{"formula": "gaseous Mn(CO)4", "case": "name: tetracarbonylmanganese", "xc": "ωB97M-V//ωB97X-D3(BJ)", "remark": "not checked against measurements; a ground state's spin is unsure", "vertical electron affinity EA_v [eV]": 1.45}
{"formula": "gaseous ZrCpBr2", "case": "name: dibromo(cyclopentadienyl)zirconium", "xc": "ωB97M-V//ωB97X-D3(BJ)", "remark": "not checked against measurements; spin-contaminated", "vertical electron affinity EA_v [eV]": 0.83}
{"formula": "gaseous WI6", "case": "name: tungsten hexaiodide", "xc": "B2GP-PLYP-D3(BJ)//ωB97X-D3(BJ)", "remark": "not checked against measurements; the neutral has a lower form; probably a little low, as the bonds to iodine come out too short", "vertical electron affinity EA_v [eV]": 3.57}
{"formula": "gaseous CuCl(OH2)", "case": "name: aquachlorocopper", "xc": "PBE0-D3(BJ)//ωB97X-D3(BJ)", "remark": "not checked against measurements", "vertical electron affinity EA_v [eV]": 0.55, "EA (adiabatic, anion made up of loosely associated fragments) [eV]": 0.68, "VDE (fragmented anion, loosely held together) [eV]": 1.95}
{"formula": "gaseous VO(OiPr)", "case": "name: isopropoxooxovanadium", "xc": "ωB97M-V//ωB97X-D3(BJ)", "remark": "not checked against measurements", "vertical electron affinity EA_v [eV]": 1.07, "adiabatic electron affinity [eV]": 1.26, "VDE (anion) [eV]": 1.38}
{"formula": "gaseous VCp", "case": "name: (cyclopentadienyl)vanadium", "xc": "CCSD(T)//ωB97X-D3(BJ)", "remark": "not checked against measurements", "vertical electron affinity EA_v [eV]": 0.40}
{"formula": "gaseous HfCl", "case": "name: hafnium monochloride", "xc": "CCSD(T)//ωB97X-D3(BJ)", "remark": "not checked against measurements; not a one-electron transition, so may not be a spectrum's first strong band", "vertical electron affinity EA_v [eV]": 0.37}
{"formula": "gaseous InI2", "case": "name: indium diiodide", "xc": "ωB97M-V//ωB97X-D3(BJ)", "remark": "not checked against measurements; probably a little low, as the bonds to iodine come out too short", "vertical electron affinity EA_v [eV]": 2.60, "VDE (anion) [eV]": 3.48}
{"formula": "gaseous SnMe2I", "case": "name: iododimethyltin", "xc": "PBE0-D3(BJ)//ωB97X-D3(BJ)", "remark": "not checked against measurements; probably a little low, as the bonds to iodine come out too short", "vertical electron affinity EA_v [eV]": 1.60, "VDE (anion) [eV]": 2.70}
{"formula": "gaseous CCl2Br2", "case": "name: dibromodichloromethane", "xc": "PBE0-D3(BJ)//ωB97X-D3(BJ)", "remark": "not checked against measurements", "vertical electron affinity EA_v [eV]": 0.51, "adiabatic electron affinity [eV]": 1.57, "VDE (anion) [eV]": 2.90}
{"formula": "gaseous NiF(dmamp)", "case": "name: (1-dimethylamino-2-methyl-2-propoxo)fluoronickel", "xc": "B2GP-PLYP-D3(BJ)//ωB97X-D3(BJ)", "remark": "not checked against measurements; the double hybrid and the other functionals disagree; spin-contaminated; an electronic state is unsure", "vertical electron affinity EA_v [eV]": -0.36}
{"formula": "gaseous Ni(MeCp)(OH)", "case": "name: hydroxo(methylcyclopentadienyl)nickel", "xc": "ωB97M-V//ωB97X-D3(BJ)", "remark": "not checked against measurements; the double hybrid and the other functionals disagree", "vertical electron affinity EA_v [eV]": 0.61, "adiabatic electron affinity [eV]": 1.00, "VDE (anion) [eV]": 1.63}
{"formula": "gaseous Cu(OH)(Me-amd)", "case": "name: (N,N'-dimethylacetamidinato)(hydroxo)copper", "xc": "ωB97M-V//ωB97X-D3(BJ)", "remark": "not checked against measurements; the double hybrid and the other functionals disagree", "vertical electron affinity EA_v [eV]": 0.89, "adiabatic EA (anion rearranges during geometry optimization) [eV]": 2.10}
{"formula": "gaseous CrO2(OH)", "case": "name: hydroxodioxochromium", "xc": "ωB97M-V//ωB97X-D3(BJ)", "remark": "not checked against measurements; the double hybrid and the other functionals disagree; spin-contaminated", "vertical electron affinity EA_v [eV]": 2.30}
{"formula": "gaseous CoH(chd)", "case": "name: (1,3-cyclohexadiene)hydridocobalt", "xc": "B2GP-PLYP-D3(BJ)//ωB97X-D3(BJ)", "remark": "not checked against measurements; spin-contaminated; an electronic state is unsure", "vertical electron affinity EA_v [eV]": -0.27}
{"formula": "gaseous SnBrI3", "case": "name: bromotriiodotin", "xc": "ωB97M-V//ωB97X-D3(BJ)", "remark": "not checked against measurements; probably a little low, as the bonds to iodine come out too short", "vertical electron affinity EA_v [eV]": 1.72, "VDE (anion) [eV]": 3.14}
{"formula": "gaseous OsI2", "case": "name: osmium diiodide", "xc": "r²SCAN-D4//ωB97X-D3(BJ)", "remark": "not checked against measurements; probably a little low, as the bonds to iodine come out too short", "vertical electron affinity EA_v [eV]": 2.78, "VDE (anion) [eV]": 2.83}
{"formula": "gaseous SnI3", "case": "name: tin triiodide", "xc": "ωB97M-V//ωB97X-D3(BJ)", "remark": "not checked against measurements; probably a little low, as the bonds to iodine come out too short", "vertical electron affinity EA_v [eV]": 3.15, "VDE (anion) [eV]": 4.08}
{"formula": "gaseous MnI3", "case": "name: manganese triiodide", "xc": "PBE0-D3(BJ)//ωB97X-D3(BJ)", "remark": "not checked against measurements; probably a little low, as the bonds to iodine come out too short", "vertical electron affinity EA_v [eV]": 3.25}
{"formula": "gaseous Si(O)HBr", "case": "name: bromohydridooxosilicon", "xc": "r²SCAN-D4//ωB97X-D3(BJ)", "remark": "not checked against measurements", "vertical electron affinity EA_v [eV]": 0.40, "adiabatic electron affinity [eV]": 1.55, "VDE (anion) [eV]": 2.54}
{"formula": "gaseous NbOCl2", "case": "name: dichlorooxoniobium", "xc": "ωB97M-V//ωB97X-D3(BJ)", "remark": "not checked against measurements; spin-contaminated", "vertical electron affinity EA_v [eV]": 1.89}
{"formula": "gaseous SnBrI", "case": "name: bromoiodotin", "xc": "PBE0-D3(BJ)//ωB97X-D3(BJ)", "remark": "not checked against measurements; probably a little low, as the bonds to iodine come out too short", "vertical electron affinity EA_v [eV]": 1.57, "VDE (anion) [eV]": 1.87}
{"formula": "gaseous RuI(CO)", "case": "name: carbonyliodoruthenium", "xc": "r²SCAN-D4//ωB97X-D3(BJ)", "remark": "not checked against measurements; a ground state's spin is unsure; probably a little low, as the bonds to iodine come out too short", "vertical electron affinity EA_v [eV]": 2.45}
{"formula": "gaseous NiO2", "case": "name: nickel dioxide", "xc": "CCSD(T)//ωB97X-D3(BJ)", "remark": "not checked against measurements; a large triples correction; a ground state's spin is unsure", "vertical electron affinity EA_v [eV]": 3.40, "adiabatic electron affinity [eV]": 3.66, "VDE (anion) [eV]": 3.58}